[DFT (r2SCAN)] Sn4Cu3NiSr2 (P-4m2, tetragonal): V_zz at the Sr nucleus = 1.23 ×10²¹ V/m², Sr-site field-gradient asymmetry parameter = 0.47, magnitude of C_Q(Sr) = 9.09 MHz, highest zero-field quadrupole resonance frequency of the Sr nuclei = 1.49 MHz, V_zz at the Ni nucleus = -0.17 ×10²¹ V/m², Ni-site field-gradient asymmetry parameter = 0.00
[r2SCAN+rVV10] C7H5Cl2NO (Cc): V_zz at the O nucleus = -14.5 ×10²¹ V/m², O-site field-gradient asymmetry parameter = 0.21, magnitude of C_Q(O) = 8.99 MHz, highest zero-field quadrupole resonance frequency of the O nuclei = 2.67 MHz, V_zz at the N nucleus = -5.60 ×10²¹ V/m², N-site field-gradient asymmetry parameter = 0.67
[DFT (r2SCAN)] RbAg2PSeS3 (Cm): V_zz at the Rb nucleus = 0.58 ×10²¹ V/m², Rb-site field-gradient asymmetry parameter = 0.99, magnitude of C_Q(Rb) = 1.87 MHz, highest zero-field quadrupole resonance frequency of the Rb nuclei = 1.08 MHz, V_zz at the Ag nucleus = 7.57 ×10²¹ V/m², Ag-site field-gradient asymmetry parameter = 0.22
[r2SCAN+rVV10] NbAgRbBr6 (P-31c, trigonal): V_zz at the Rb nucleus = 0.134 ×10²¹ V/m², Rb-site field-gradient asymmetry parameter = 0.00, magnitude of C_Q(Rb) = 0.432 MHz, highest zero-field quadrupole resonance frequency of the Rb nuclei = 0.216 MHz, V_zz at the Ag nucleus = 0.42 ×10²¹ V/m², Ag-site field-gradient asymmetry parameter = 0.00
[r2SCAN+U] WUTlO6 (Imma, orthorhombic): V_zz at the Tl nucleus = -13.0 ×10²¹ V/m², Tl-site field-gradient asymmetry parameter = 0.25, V_zz at the W nucleus = 7.29 ×10²¹ V/m², W-site field-gradient asymmetry parameter = 0.42
[r2SCAN+rVV10] ZnTlCsBr4 (P21/m, monoclinic): V_zz at the Zn nucleus = 0.92 ×10²¹ V/m², Zn-site field-gradient asymmetry parameter = 0.34, magnitude of C_Q(Zn) = 2.71 MHz, highest zero-field quadrupole resonance frequency of the Zn nuclei = 0.796 MHz
[r2SCAN+rVV10] BiTeSe (C2/m): V_zz at the Bi nucleus = -23.3 ×10²¹ V/m², Bi-site field-gradient asymmetry parameter = 0.08, magnitude of C_Q(Bi) = 238 MHz, highest zero-field quadrupole resonance frequency of the Bi nuclei = 39.6 MHz, V_zz at the Te nucleus = 58.3 ×10²¹ V/m², Te-site field-gradient asymmetry parameter = 0.01
[DFT (r2SCAN)] ZnAuTi6 (Pm-3, cubic): V_zz at the Ti nucleus = 3.76 ×10²¹ V/m², Ti-site field-gradient asymmetry parameter = 0.56, magnitude of C_Q(Ti) = 22.4 MHz, highest zero-field quadrupole resonance frequency of the Ti nuclei = 4.65 MHz, V_zz at the Zn nucleus = -0.15 ×10²¹ V/m², Zn-site field-gradient asymmetry parameter = 0.58
[r2SCAN+rVV10] C12H14Cl2N2OS (P-1, triclinic): V_zz at the O nucleus = -15.2 ×10²¹ V/m², O-site field-gradient asymmetry parameter = 0.08, magnitude of C_Q(O) = 9.44 MHz, highest zero-field quadrupole resonance frequency of the O nuclei = 2.83 MHz, V_zz at the S nucleus = 20.4 ×10²¹ V/m², S-site field-gradient asymmetry parameter = 0.73
[DFT (r2SCAN)] Rh3W (P63/mmc, hexagonal): V_zz at the W nucleus = -6.58 ×10²¹ V/m², W-site field-gradient asymmetry parameter = 0.00, V_zz at the Rh nucleus = 2.17 ×10²¹ V/m², Rh-site field-gradient asymmetry parameter = 0.77
[DFT (r2SCAN)] AlIrRuY2 (Imm2, orthorhombic): V_zz at the Y nucleus = -7.50 ×10²¹ V/m², Y-site field-gradient asymmetry parameter = 0.33, V_zz at the Ru nucleus = -17.2 ×10²¹ V/m², Ru-site field-gradient asymmetry parameter = 0.31, magnitude of C_Q(Ru) = 191 MHz, highest zero-field quadrupole resonance frequency of the Ru nuclei = 56.2 MHz
[DFT (r2SCAN)] BaCd(SeO4)2 (R-3): V_zz at the Se nucleus = -0.85 ×10²¹ V/m², Se-site field-gradient asymmetry parameter = 0.00
[r2SCAN+rVV10] Ru2KRbS4 (C2, monoclinic): V_zz at the Rb nucleus = -1.76 ×10²¹ V/m², Rb-site field-gradient asymmetry parameter = 0.53, magnitude of C_Q(Rb) = 5.67 MHz, highest zero-field quadrupole resonance frequency of the Rb nuclei = 2.96 MHz, V_zz at the K nucleus = -0.68 ×10²¹ V/m², K-site field-gradient asymmetry parameter = 0.19
[r2SCAN+rVV10] PuZnKS3 (Cmcm, orthorhombic): V_zz at the K nucleus = 0.22 ×10²¹ V/m², K-site field-gradient asymmetry parameter = 0.78, magnitude of C_Q(K) = 0.314 MHz, highest zero-field quadrupole resonance frequency of the K nuclei = 0.172 MHz, V_zz at the Zn nucleus = -4.66 ×10²¹ V/m², Zn-site field-gradient asymmetry parameter = 0.15
[r2SCAN+U+rVV10] RbTlFe2Cl8 (C2/m): V_zz at the Fe nucleus = -2.00 ×10²¹ V/m², Fe-site field-gradient asymmetry parameter = 0.38
[r2SCAN+rVV10] HfPu2Rb2S6 (C2/m, monoclinic): V_zz at the Rb nucleus = -5.54 ×10²¹ V/m², Rb-site field-gradient asymmetry parameter = 0.16, magnitude of C_Q(Rb) = 17.9 MHz, highest zero-field quadrupole resonance frequency of the Rb nuclei = 8.98 MHz, V_zz at the Hf nucleus = -2.34 ×10²¹ V/m², Hf-site field-gradient asymmetry parameter = 0.12